Q: What does RPBE give for the Hf3MgN4 (01-18) surface (R-3m, #166)?
A: The RPBE molecular adsorption energy of N2 is -0.33 eV.

Task: estimate the RPBE result for the Ru2DyB (001) surface (Pnma, #62).
Answer: RPBE molecular adsorption energy of N2 -0.51 eV

Task: estimate the RPBE result for the Mn3Hf (10-10) surface (P3m1, #156).
Answer: RPBE molecular adsorption energy of N2 -1.89 eV

Task: estimate the RPBE result for the Hf2Y2N3 (31-1) surface (C2/m, #12).
Answer: RPBE molecular adsorption energy of N2 -2.01 eV

Task: estimate the RPBE result for the Ir7Ru (111) surface (Fm-3m, #225).
Answer: RPBE molecular adsorption energy of N2 -0.30 eV

Task: estimate the RPBE result for the (0001) surface of Ti2Re (P-3m1).
Answer: RPBE molecular adsorption energy of N2 -1.73 eV

Q: What does RPBE give for the LaBaSi2 (010) surface (Cmcm, #63)?
A: The RPBE molecular adsorption energy of N2 is -0.60 eV.

Q: What does RPBE give for the Sc4SiN3 (10-10) surface (P6_3/mmc, #194)?
A: The RPBE molecular adsorption energy of N2 is -0.32 eV.

Q: What does RPBE give for the (10-11) surface of Hf4N3 (R3m)?
A: The RPBE molecular adsorption energy of N2 is -3.11 eV.

Task: estimate the RPBE result for the CrB-type YGe (010) surface (Cmcm, #63).
Answer: RPBE molecular adsorption energy of N2 -0.44 eV

Q: What does RPBE give for the Y11Ge10 (101) surface (I4/mmm, #139)?
A: The RPBE molecular adsorption energy of N2 is -1.37 eV.

Task: estimate the RPBE result for the Al2NiCo (102) surface (P4/mmm, #123).
Answer: RPBE molecular adsorption energy of N2 -0.31 eV

Q: What does RPBE give for the Ga8IrSc2 (113) surface (P4/mmm, #123)?
A: The RPBE molecular adsorption energy of N2 is -0.22 eV.

Q: What does RPBE give for the Hf3GaN2 (10-10) surface (P6_3/mmc, #194)?
A: The RPBE molecular adsorption energy of N2 is -0.48 eV.

Task: estimate the RPBE result for the h-Al2Ti (131) surface.
Answer: RPBE molecular adsorption energy of N2 -0.55 eV

Task: estimate the RPBE result for the FeMnSi2 (100) surface (P2_1, #4).
Answer: RPBE molecular adsorption energy of N2 -0.60 eV